First-principles data

monoclinic TaSi<sub>5</sub>C<sub>5</sub>Sn (Cm, No. 8); MACE-MPA-0 (machine-learned potential); bulk modulus: 158 GPa
tetragonal GeSc<sub>2</sub>Te<sub>4</sub> (I-4m2, No. 119); PBEsol; mean atomic volume: 28 A^3/atom
trigonal Mo<sub>2</sub>S<sub>3</sub>Te (P3m1, No. 156); HSE06@PBE; calculated band gap: 0.9 eV
rhombohedral PdCo<sub>3</sub>GeSi<sub>3</sub> (R3, No. 146); vdW-DF-C09; electronic density of states near the Fermi level (within about 0.2 eV): 0.439 states/eV per atom